DFT results

NaKCs4At6 (C2/m, monoclinic)
functional: r2SCAN
excess enthalpy over a mechanical mixture of P-3m1 Cs2KAt3 and P-3m1 Cs2NaAt3: 1.907 meV/atom

AgCuZnPbTe4 (I-4)
functional: PET-MAD-S 1.6 (machine-learned potential)
remark: without LO-TO splitting
ω_max(Γ): 186 cm⁻¹

Zn2MgS2Te (P3m1, trigonal), in the CdZn2S2Te lattice
functional: PBEsol+U
computed minimum direct energy gap: 0.421 eV

NaCl-type MgSe
functional: PET-OMAD-S+D3(BJ) (machine-learned potential)
average lattice thermal conductivity at 300 K: 14.19 W/mK
average κL at 300 K (isotopically pure): 14.79 W/mK